DFT results

Task: estimate the DFT-LDA result for Hf$_{0.5}$Zr$_{0.5}$O$_2$:Mg (Pca2₁, 3.12% cation-site substitution, 1.56% of O sites vacant for charge balance) ((111) film at +3% biaxial strain, one quasi-random Zr16Hf15MgO63 cell, uniform polarization reversal with oxygen crossing the cation planes, through Pbcm) (remark: not checked against measurements).
Answer: switching barrier 160.1 meV per formula unit, energy of the reversed state relative to the start, with the dopants left in place -2.5 meV per formula unit and spontaneous polarization (half the charge switched along c) 72.2 μC/cm²

Q: What does r2SCAN+rVV10 give for wurtzite-structure AlN with 12.5% of its cation sites occupied by B (stress-free, one quasi-random Al42B6N48 cell, lowest unconstrained path found for polarization reversal in 48 formula units) (remark: not checked against measurements)?
A: The switching barrier is 81.6 meV per formula unit.

Q: What does DFT-LDA give for ZrO$_2$ (polar orthorhombic, Pca2_1) with Ce on 12.5% of cation sites, dopants filling adjacent cation planes in turn, the planes perpendicular to the orthorhombic c axis of the polar phase (stress-free, Zr28Ce4O64 cell, lowest unconstrained path found for polarization reversal in 32 formula units) (remark: not checked against measurements; its saddle is one of uniform reversal)?
A: The switching barrier is 8.7 meV per formula unit.

Q: What does DFT (PBEsol) give for layer-ordered wurtzite AlN with In on 8.33% of cation sites, all in every second (0001) cation layer (stress-free, Al44In4N48 cell, lowest unconstrained path found for polarization reversal in 48 formula units) (remark: not checked against measurements)?
A: The switching barrier is 92.4 meV per formula unit.

Task: estimate the DFT (PBEsol) result for wz-AlN:Zn,Si with 16.7% Zn and 16.7% Si as percentages of all cation sites (stress-free, one quasi-random Al32Zn8Si8N48 cell, lowest unconstrained path found for polarization reversal in 48 formula units) (remark: not checked against measurements).
Answer: switching barrier 90.3 meV per formula unit

Q: What does HSE06 on r2SCAN+rVV10 geometries give for polar Pca2₁ Hf$_{0.5}$Zr$_{0.5}$O$_2$ with cation-site fractions of 12.5% Ga and 12.5% Ta (stress-free, one quasi-random Hf12Zr12Ga4Ta4O64 cell, uniform polarization reversal with oxygen crossing the cation planes, through Pbcm) (remark: not checked against measurements)?
A: The switching barrier is 169.2 meV per formula unit.

Task: estimate the DFT (PBEsol) result for wurtzite-structure AlN with 8.33% of its cation sites occupied by B ((0001) film at +3% biaxial strain, one quasi-random Al44B4N48 cell, lowest unconstrained path found for polarization reversal in 48 formula units) (remark: not checked against measurements).
Answer: switching barrier 74.0 meV per formula unit

Q: What does DFT (PBEsol) give for polar orthorhombic HfO$_2$ (space group 29) with a cation-site Ti fraction of 6.25% ((001) film at -3% biaxial strain, one quasi-random Hf30Ti2O64 cell, uniform polarization reversal with oxygen crossing the cation planes, through Pbcm) (remark: not checked against measurements)?
A: The switching barrier is 107.7 meV per formula unit, the energy of the reversed state relative to the start, with the dopants left in place is 0.1 meV per formula unit and the spontaneous polarization (half the charge switched along c) is 65.5 μC/cm².

Task: estimate the DFT (PBEsol) result for Hf$_{0.5}$Zr$_{0.5}$O$_2$:Ga (Pca2₁, 6.25% cation-site substitution, 1.56% of O sites vacant for charge balance) ((001) film at +2% biaxial strain, one quasi-random Hf15Zr15Ga2O63 cell, uniform polarization reversal through the tetragonal structure) (remark: not checked against measurements; the tetragonal structure is distorted).
Answer: switching barrier 29.9 meV per formula unit, energy of the reversed state relative to the start, with the dopants left in place 26.6 meV per formula unit and spontaneous polarization (half the charge switched along c) 38.0 μC/cm²

Q: What does HSE06 on r2SCAN+rVV10 geometries give for polar orthorhombic Hf$_{0.5}$Zr$_{0.5}$O$_2$ (space group 29) with a cation-site Ti fraction of 12.5% (stress-free, one quasi-random Hf14Zr14Ti4O64 cell, uniform polarization reversal through the tetragonal structure) (remark: not checked against measurements; the tetragonal structure is distorted)?
A: The switching barrier is 43.6 meV per formula unit.

Q: What does HSE06 on r2SCAN+rVV10 geometries give for wurtzite-structure Al$_{0.75}$Sc$_{0.25}$N with 4.17% of its cation sites occupied by In (stress-free, one quasi-random Al34Sc12In2N48 cell, uniform polarization reversal through the layered hexagonal structure) (remark: not checked against measurements)?
A: The switching barrier is 141.6 meV per formula unit.

Task: estimate the r2SCAN meta-GGA result for polar orthorhombic (Pca21) ZrO2 with Ce on 12.5% of the cation sites (stress-free, one quasi-random Zr28Ce4O64 cell, lowest unconstrained path found for polarization reversal in 32 formula units) (remark: not checked against measurements).
Answer: switching barrier 22.5 meV per formula unit

Task: estimate the DFT (PBEsol) result for wurtzite-structure GaN with 33.3% of its cation sites occupied by Y ((0001) film at -3% biaxial strain, one quasi-random Ga32Y16N48 cell, lowest unconstrained path found for polarization reversal in 48 formula units) (remark: not checked against measurements).
Answer: switching barrier 48.0 meV per formula unit

Task: estimate the r2SCAN meta-GGA result for wurtzite Al0.67Sc0.33N with Ga on 8.33% of the cation sites ((0001) film at +2% biaxial strain, one quasi-random Al28Sc16Ga4N48 cell, lowest unconstrained path found for polarization reversal in 48 formula units) (remark: not checked against measurements).
Answer: switching barrier 57.7 meV per formula unit

Task: estimate the DFT (PBEsol) result for polar orthorhombic (Pca21) ZrO2 with Y on 3.12% of the cation sites and F on 1.56% of the anion sites (stress-free, one quasi-random Zr31YO63F cell, uniform polarization reversal with the polar and spacer layers swapping roles) (remark: not checked against measurements).
Answer: switching barrier 47.7 meV per formula unit, energy of the reversed state relative to the start, with the dopants left in place 16.3 meV per formula unit and spontaneous polarization (half the charge switched along c) 52.9 μC/cm²

Task: estimate the HSE06 on r2SCAN+rVV10 geometries result for HfO$_2$:Mg (Pca2₁, 3.12% cation-site substitution, 1.56% of O sites vacant for charge balance) ((111) film at +3% biaxial strain, one quasi-random Hf31MgO63 cell, uniform polarization reversal through the tetragonal structure) (remark: not checked against measurements; the tetragonal structure is no minimum here, so the path may pass by others).
Answer: switching barrier 34.5 meV per formula unit

Q: What does HSE06 on r2SCAN+rVV10 geometries give for wurtzite-structure GaN with 25% of its cation sites occupied by Sc ((0001) film at +2% biaxial strain, one quasi-random Ga36Sc12N48 cell, lowest unconstrained path found for polarization reversal in 48 formula units) (remark: not checked against measurements)?
A: The switching barrier is 79.6 meV per formula unit.

Task: estimate the DFT-LDA result for polar Pca2₁ HfO$_2$ with cation-site fractions of 6.25% Gd and 6.25% Nb (stress-free, one quasi-random Hf28Gd2Nb2O64 cell, uniform polarization reversal through the tetragonal structure) (remark: not checked against measurements; probably an upper bound).
Answer: switching barrier 58.7 meV per formula unit

Task: estimate the r2SCAN+rVV10 result for wz-AlN:Ca,Si with 8.33% Ca and 8.33% Si as percentages of all cation sites ((0001) film at 0% biaxial strain, one quasi-random Al40Ca4Si4N48 cell, lowest unconstrained path found for polarization reversal in 48 formula units) (remark: not checked against measurements).
Answer: switching barrier 80.4 meV per formula unit

Q: What does r2SCAN meta-GGA give for polar orthorhombic Hf$_{0.5}$Zr$_{0.5}$O$_2$ (space group 29) with a cation-site Sn fraction of 6.25% (stress-free, one quasi-random Hf15Zr15Sn2O64 cell, uniform polarization reversal with oxygen crossing the cation planes, through Pbcm) (remark: not checked against measurements)?
A: The switching barrier is 162.0 meV per formula unit, the energy of the reversed state relative to the start, with the dopants left in place is 0.7 meV per formula unit and the spontaneous polarization (half the charge switched along c) is 70.8 μC/cm².

Task: estimate the r2SCAN+rVV10 result for Pca2₁ ZrO$_2$ with 12.5% Y on cation sites and 6.25% F on anion sites (stress-free, one quasi-random Zr28Y4O60F4 cell, uniform polarization reversal with oxygen crossing the cation planes, through Pbcm) (remark: not checked against measurements).
Answer: switching barrier 126.2 meV per formula unit, energy of the reversed state relative to the start, with the dopants left in place 2.1 meV per formula unit and spontaneous polarization (half the charge switched along c) 63.2 μC/cm²

Task: estimate the DFT-LDA result for wz-GaN:Li,Zr with 4.17% Li and 8.33% Zr as percentages of all cation sites (stress-free, one quasi-random Ga42Zr4Li2N48 cell, lowest unconstrained path found for polarization reversal in 48 formula units) (remark: not checked against measurements).
Answer: switching barrier 95.1 meV per formula unit

Task: estimate the HSE06 on r2SCAN+rVV10 geometries result for lanthanum- and yttrium-doped Pca2_1 ZrO$_2$ with the two dopants on 3.12% and 3.12% of the cation sites respectively and 1.56% of the O sites vacant for charge compensation (stress-free, one quasi-random Zr30LaYO63 cell, uniform polarization reversal with the polar and spacer layers swapping roles) (remark: not checked against measurements).
Answer: switching barrier 35.9 meV per formula unit

Task: estimate the HSE06 on r2SCAN+rVV10 geometries result for polar orthorhombic (Pca21) Hf0.5Zr0.5O2 with Ga on 3.12% of the cation sites, Sc on 3.12% of the cation sites and compensating vacancies on 1.56% of the O sites (stress-free, one quasi-random Hf15Zr15GaScO63 cell, uniform polarization reversal with oxygen crossing the cation planes, through Pbcm) (remark: not checked against measurements).
Answer: switching barrier 165.3 meV per formula unit